DFT results

tetragonal (P42/nmc) HfO2 with Sc on 6.25% of the cation sites, compensating vacancies on 1.56% of the O sites and uncompensated vacancies on 3.12% of the O sites, stress-free, one quasi-random Hf30Sc2O61 cell
functional: PBEsol
remark: the same calculation in r2SCAN+rVV10 missed its lab check; the tetragonal cell is distorted, and is tetragonal only on average
one third of the trace of the static dielectric tensor at fixed strain: 27.8
smallest principal value of εr^S (static): 21.7
intermediate principal static dielectric constant (strain-clamped): 27.9
highest principal component of the static clamped-strain permittivity: 33.9

perovskite SrTiO3 with 1 Hf for Ti in 4 formula units, (110) film at -2% biaxial strain, space group P1, pseudocubic axes a ≤ b
functional: LDA
remark: the same calculation in PBEsol on the r2SCAN+rVV10 structure missed its lab check; for one orientation of the dopants
optical dielectric constant along the a axis: 5.68
ion-clamped dielectric constant along b: 5.71
ε^∞_cc: 5.75

hydroxylated monoclinic HfO2(-111), with 2.3 terminal OH and 2.3 bridging OH per nm², etch step *Hf + *OH + HCl(g) → *Hf-Cl + H2O(g) (HCl turning OH into H2O), 1.31 nm² cell
functional: rev-vdW-DF2//r2SCAN+rVV10
remark: not checked against measurements; a barrierless path may exist; a lower path may exist; other bonds change too
reverse barrier from the adsorbed products: 0.76 eV

S vacancy near the interface of amorphous Al2O3 on one-layer MoS2, monolayer MoS2 side of interface 2, 1.5 Å in, site with 3 Mo neighbours
functional: HSE06+D3(BJ)
remark: one site in one model
total spin magnetic moment (q = 0): 0.00 μ_B
minimum molybdenum–molybdenum separation across the vacancy in the 0 charge state: 3.08 Å

α-quartz silicon dioxide [P3221, trigonal], C_O center, charge -2, C1 symmetry, atom: the defect's C, with 3 Si as neighbours
functional: r2SCAN
largest eigenvalue of the on-site force-constant matrix (all other atoms held fixed): 46.5 eV/Å²
on-site force constant along the intermediate principal axis (all other atoms fixed): 39.4 eV/Å²
on-site force constant along the softest direction (all other atoms fixed): 7.17 eV/Å²

Ru + Sb system (two neutral atoms in free space), lowest-energy electronic solution found, classical scattering integral over the repulsive part of the pair potential, energy as ECM
functional: scalar-relativistic CCSD(T)
remark: not checked against measurements; a point of its curve is missing
MTCS at 100 eV: 5.36 Å²

beta-trisilicon tetranitride [P63/m, hexagonal], Si_i center, M_tot = 0 μ_B at q = 0, M_tot = 1 μ_B at q = -1
functional: r2SCAN
remark: the spin is unsure; a lower electronic state was found; such values missed their lab check
Franck–Condon energy EFC in final charge state 0, from the ground-state geometry of initial charge state -1: 1.24 eV
Franck–Condon energy EFC in final charge state -1, from the ground-state geometry of initial charge state 0: 1.45 eV

LiPtGa2 [Fm-3m, cubic], structure optimized with r2SCAN
functional: PBEsol
specific Sharvin conductance, (001) plane: 0.680 ×10¹⁵ S/m²
specific Sharvin conductance, (110) plane: 0.665 ×10¹⁵ S/m²
specific Sharvin conductance, (111) plane: 0.687 ×10¹⁵ S/m²

CNH adsorbate on the aluminum-terminated (001) face of θ-CuAl2
functional: RPBE//rev-vdW-DF2
remark: the same calculation in rev-vdW-DF2 missed its lab check
energy of formation from CH4(g), NH3(g) and H2(g): 2.51 eV

gaseous GeHMe2Cl, name: chlorodimethylgermane
functional: ωB97M-V//ωB97X-D3(BJ)
remark: the ion is at best metastable
Ge 4p contribution to the orbital occupied by the extra electron at the optimized anion geometry: 44 %
Cl 3p contribution to the orbital occupied by the extra electron at the optimized anion geometry: 19 %
Ge 4s contribution to the orbital occupied by the extra electron at the optimized anion geometry: 17 %
H 1s contribution to the orbital occupied by the extra electron at the optimized anion geometry: 12 %
C 2p contribution to the orbital occupied by the extra electron at the optimized anion geometry: 4 %
RMS radius of the excess-electron orbital in the relaxed anion: 2.1 Å

amorphous indium gallium zinc oxide with an atomic ratio of In:Ga:Zn = 1:2:1, O atom (bonded to 2 In, 1 Ga and 1 Zn; 3.97 Å from the defect) at interstitial H (charge -1; as a hydroxyl; nearest metals Ga at 2.5 Å, Ga at 2.6 Å, Ga at 2.6 Å, In at 2.7 Å and Ga at 3.4 Å)
functional: r2SCAN
remark: such values missed their lab check; a learned potential made the glass; metals trap two of the electrons, and in HSE06 such forms are almost never as stable as charge +1; includes a lasting rearrangement of the glass
¹⁷O C_Q: -2.48 MHz
electric-field-gradient (EFG) asymmetry η: 0.11

TiSi2 (titanium disilicide) [Cmcm, orthorhombic], H bound to the Ti vacancy
functional: r2SCAN+rVV10 on rescaled r2SCAN geometries
remark: not checked against measurements
log₁₀(N_vac/N_host) for a trapped H fraction of 0.5 at T = 100 °C: -5.2
log₁₀(N_vac/N_host) for a trapped H fraction of 0.5 at T = 400 °C: -2.9
log₁₀(N_vac/N_host) for a trapped H fraction of 0.5 at T = 800 °C: -1.8